- YSF in Pnma, -1% equibiaxial strain in (001): GGA-PBEsol ε<sub>s</sub> 11.7
- Zn<sub>2</sub>SnSiSbP<sub>3</sub> in P1: r²SCAN (remark: doubtful) ε<sub>s</sub> 13.6
- ordered Cs<sub>1.5</sub>Li<sub>1.5</sub>P in R-3m: DFT-LDA ε<sub>s</sub> 15.9
- SrClBr in R-3m, +0.5% equibiaxial strain in (11-20): r²SCAN ε<sub>s</sub> 7.8
- AlNbO<sub>4</sub> in P2/c: GGA-PBEsol ε<sub>s</sub> 23.0 [experiment: AlNbO4 (C2/m): static permittivity 12 (ceramic, at microwave frequency)]
- HgAlInSe<sub>4</sub> in I-4: GGA-PBEsol (remark: doubtful) ε<sub>s</sub> 13.0
- Li<sub>2</sub>GaBS<sub>4</sub> in I-4, keeping the Li<sub>2</sub>ScBS<sub>4</sub> lattice: GGA-PBEsol ε<sub>s</sub> 8.5
- Hf<sub>3</sub>N<sub>4</sub> in C2/m, -0.75% equibiaxial strain in (001): GGA-PBEsol (remark: doubtful) ε<sub>s</sub> 40.9 [experiment: Hf3N4 (amorphous): static permittivity 30 (film, grown by atomic layer deposition)]
- ZrMo<sub>2</sub>O<sub>8</sub> in Pmn2<sub>1</sub>: GGA-PBEsol ε<sub>s</sub> 12.4
- SrAl<sub>2</sub>B<sub>2</sub>O<sub>7</sub> in R32: r²SCAN ε<sub>s</sub> 5.3
- γ-TeO<sub>2</sub>, strained +3% in shear between [010] and [001]: N12 ε<sub>s</sub> 15.1 [experiment: unstrained TeO2 (P41212): static permittivity 23.44 (single crystal)]
- HfGe<sub>2</sub>Si<sub>3</sub>N<sub>8</sub> in R-3m: GGA-PBEsol (remark: doubtful) ε<sub>s</sub> 21.1